DFT results

Formula	Space group	Theory	Result
KTlCl2 (potassium thallium chloride)	P4/mmm	r²SCAN+rVV10	density 4.16 g/cm³; energy above competing phases 19 meV/atom; cohesive energy 3.21 eV/atom
ZrIBr	Pnma	vdW-DF3-opt2	density 5.81 g/cm³